First-principles data

- a-In–Ga–Zn–O with cation ratio In:Ga:Zn = 1:4:1, H atom (neighbours Zn at 2.04 Å (which has 5 O), Ga at 2.14 Å (5 O); nearest O at 2.18 and 2.36 Å) with the most spin in its sphere at interstitial H (charge 0; as H on metal; nearest metals Zn at 2.0 Å, Ga at 2.1 Å, Ga at 2.6 Å, Ga at 2.9 Å and Ga at 3.2 Å): LAK on r2SCAN geometries (remark: a learned potential made the glass; this form is never the stable one in HSE06) isotropic ¹H hyperfine coupling 1141 MHz, principal ¹H hyperfine value (smallest in size) 1136 MHz, principal ¹H hyperfine value (middle in size) 1142 MHz, principal ¹H hyperfine value (largest in size) 1144 MHz
- hydroxylated (-111) face of monoclinic-phase HfO2 bearing 2.3 terminal and 2.3 bridging OH groups per square nanometer, surface O atom (bonded to 2 H and Hf; 0.2 Å above the adsorbate-free surface's top heavy atom) beside intact adsorbed HfI4, adsorbate coverage of 0.76 per nm²: PBEsol ΔSCF on r2SCAN+rVV10 geometries (remark: its lab check passed, but had no case like this; at best metastable, as a reacted form is lower; a bond of the surface opens) core-level O 1s binding energy (from the vacuum level of the adsorbate-free surface, calibrated to one measured line) 539.13 eV, core-level O 1s binding-energy shift (relative to the substrate's own line) 3.79 eV
- gas-phase reaction B(OtBu)3 + HF → BF(OtBu)2 + tBuOH: CCSD(T)//PBE0-D3(BJ) (remark: not checked against measurements) reaction enthalpy at 298 K -15.8 kJ/mol
- Li2IrIn (F-43m): r2SCAN with spin–orbit coupling + Boltzmann transport (remark: the same calculation in r2SCAN missed its lab check) phonon-limited resistivity at 295 K 9.17 μΩ cm, phonon-limited resistivity at 373 K 11.9 μΩ cm, phonon-limited resistivity at 673 K 22.1 μΩ cm
- reaction acac* → CH3C(O)CHC(CH2)O* + H* on Si-terminated MnP-type RhSi(011) (axes b < a < c), acac: acetylacetonate: r2SCAN+rVV10//rev-vdW-DF2 (remark: not checked against measurements) reaction energy (each species adsorbed separately) -0.25 eV
- HfO2:(Lu,Ta) in the polar Pca2₁ phase, on 6.25% and 6.25% of cation sites respectively, zero stress, single Hf28Lu2Ta2O64 SQS, homogeneous polarization switching via Pbcm, O ions crossing the cation planes: DFT (PBEsol) (remark: not checked against measurements) switching barrier 165.1 meV per formula unit, energy of the reversed state relative to the start, with the dopants left in place 0.1 meV per formula unit, spontaneous polarization (half the charge switched along c) 67.7 μC/cm²
- one Sr atom on a free-standing h-BN monolayer with a four-atom vacancy (one N atom plus its three nearest neighbors removed): r2SCAN+rVV10 (remark: not checked against measurements; leaving the opening costs more) barrier to pass through the sheet from where it lands 0.00 eV, barrier to pass through the sheet from its deepest site 0.11 eV
- clean AlN(0001)-2×2 with Al adatoms, reaction GaH(g) → GaH* (adsorption of a growth species), 1.00 nm² cell: rev-vdW-DF2//r2SCAN+rVV10 (remark: not checked against measurements; includes a rearrangement of the surface) adsorption energy (negative if bound) -2.72 eV
- amorphous SiO2 slab bearing 4.1 F atoms per nm² of surface, band of the symmetric Si-F stretch of F bonded to Si (one mode per cell), cell covering 1.5 square nanometres: DFT (PBEsol) (remark: one small patch, and a learned potential made the glass) mean length of the stretching bonds 1.585 Å
- Ge (Fd-3m) with As on 1.85% of the Ge sites (8.1×10²⁰ cm⁻³), periodic array of neutral dopants, at the undoped r2SCAN lattice, no spin-orbit coupling, conduction band edge taken at L: HSE06 on r2SCAN geometries (remark: not checked against measurements; the Fermi level is uncertain; the sampled k-points may miss some valleys) Fermi level above the conduction band edge 0.471 eV
- gaseous C2F3, name: trifluorovinyl radical: ωB97X-D3(BJ) shortest C-F bond length 1.304 Å, longest C-F bond length 1.325 Å, C-C distance 1.312 Å
- gas-phase reaction SbH2(OEt) → SbH2(OH) + C2H4: transition-state theory on ωB97M-V//PBE0-D3(BJ) (remark: not checked against measurements) log10 of the high-pressure rate constant in s⁻¹ (200 °C) -15.0, log10 of the high-pressure rate constant in s⁻¹ (300 °C) -10.0, log10 of the high-pressure rate constant in s⁻¹ (400 °C) -6.4